First-principles data

| Crystal | Space group | Functional | Elastic constant (C46) [GPa] |
|---|---|---|---|
| Zn2As2O7 | C2/m, no. 12 | DFT-r2SCAN | -24.0 |